According to PET-OMat-S (machine-learned potential), Ni3Pd8Pt (space group P1) (-0.8% uniaxial strain along [100]) has a mean atomic volume of 14.4 A^3/atom.